Compound, Space group, Case, Method, Remark, Result
WFeIr2, I4/mmm, "(100) surface, 5.7 Å thick film", DFT-r2SCAN, -, theoretical energy band gap 0.0 eV
Sr2GeO4 (strontium orthogermanate), Fddd, "(010) surface, 10.4 Å thick film", HISS, doubtful: it includes the strain energy of another functional's geometry, surface energy 1.0 J/m^2
Sc6Zn2CS, C2/m, -, r²SCAN+rVV10, -, density of electronic states g(E) within roughly 0.4 eV on either side of the Fermi level 0.790 states/eV per atom
AgCu6In, P-6m2, "neutral C interstitial, 24-atom cell, from the pure elements", DFT-PBEsol, -, defect formation enthalpy ΔHf 3.1 eV
Co3Ni, Pm-3m, "(111) surface, 4.0 Å thick film", CHGNet 0.3.0 (machine-learned potential), -, surface energy 1.5 J/m^2
Ca2MnPd9, P4/mmm, "neutral Ca vacancy, 24-atom cell, from the pure elements", SOGGA11, doubtful: it includes the strain energy of another functional's geometry, defect formation enthalpy ΔHf 2.8 eV
Na3LiB4C4, P-6m2, -, DFT-PBEsol, doubtful: the cell and its end members may not have kept one structure, energy relative to the composition-weighted average of NaBC and LiBC in their P-6m2 forms 25.05 meV/atom
BaAgSn, P4/nmm, "(100) surface, 4.9 Å thick film", BEEF-vdW, -, work function Φ 3.0 eV
K2CaSn2S4, C2/m, "neutral S monovacancy (VS) (5-fold site), 27-site supercell", r²SCAN+rVV10, -, theoretical largest energy gap near the Fermi level 1.289 eV; theoretical energy gap between occupied and unoccupied states 1.289 eV
Mg2AgGaSe4, I-42m, "(100) surface, 14.9 Å thick film", HISS, -, theoretical Eg^dir 2.347 eV
Pd8AgZn2, -, "thin (010)-oriented layer, about 10 Å thick, orientation given in the ordered crystal's axes, with platinum in place of the outermost palladium", DFT-PBEsol, -, work function Φ 5.4 eV
ScAu8Ag2, -, "(100) film, about 14 Å thick (on the ordered crystal's own axes), with Zn for the outermost Ag", DFT-HSE06, -, work function Φ 4.2 eV
VRuCoSi3, R3m, "neutral H interstitial (H_i), 24-site supercell", DFT-r2SCAN, -, density of electronic states g(E) within roughly 0.4 eV on either side of the Fermi level 0.492 states/eV per atom
YInSe3, P21/m, "(010) surface, 4.1 Å thick film", DFT-PBEsol, -, surface energy 0.4 J/m^2
Rb4ICl7, Amm2, -, r²SCAN+rVV10, doubtful, electron effective mass 1.43 mₑ
BaAgAlH6, F-43m, -, DFT-PBEsol, -, density of electronic states g(E) within roughly 0.4 eV on either side of the Fermi level 0.069 states/eV per atom
MgV2P2O10, C2/m, "neutral native P interstitial (P_i), 30-site supercell", LDA+U, -, theoretical energy gap between occupied and unoccupied states 0.000 eV
ZrHgS2, R-3m, -, PET-MAD-S 1.6 (machine-learned potential), -, G_Hill 11.77 GPa; isotropic Young's modulus in the Voigt–Reuss–Hill (VRH) scheme 28.65 GPa; elastic stiffness coefficient c11 82.59 GPa; elastic stiffness coefficient c12 14.45 GPa; elastic stiffness coefficient c13 -1.70 GPa; elastic stiffness coefficient c33 15.71 GPa
Ti3Co2Au3, P-62m, "(10-10) surface, 11.8 Å thick film", DFT-r2SCAN, -, surface energy 2.5 J/m^2
Al2Te2Se, I41md, -, DD-RSH-CAM, -, theoretical energy band gap 2.7 eV
LaNi4Zn8, C2/m, "Cu at the Zn position (CuZn) (10-fold site), 1-in-16 replacement", vdW-DF2, -, density of electronic states g(E) within roughly 0.4 eV on either side of the Fermi level 0.544 states/eV per atom
Sc2TeSe, P-6m2, "neutral C interstitial (C_i), vs. pure elements, 48 atoms/cell", PET-OMAD-S (machine-learned potential), -, defect formation enthalpy ΔHf 1.9 eV
Sc5Se4S, I4/m, "(110) surface, 12.0 Å film", DFT-HSE06, -, work function Φ 2.8 eV
TaAu4, C2/m, -, r²SCAN+SOC, -, density of electronic states g(E) within roughly 0.4 eV on either side of the Fermi level 0.603 states/eV per atom